Computed values

Task: estimate the HSE06 ΔSCF on r2SCAN+rVV10 geometries result for a surface Mg atom (bonded to 5 O, and to C of the adsorbate; 0.2 Å above the adsorbate-free surface's top heavy atom) beside intact adsorbed hexafluorobutadiene on clean MgO(100) surface (coverage = 0.71/nm2) (remark: its lab check passed, but had no case like this; its calibration, in a metal, may not carry over; at best metastable, as a reacted form is lower).
Answer: Mg 2p3/2 binding energy (referenced to the vacuum level of the adsorbate-free surface, calibrated to one measured line) 53.94 eV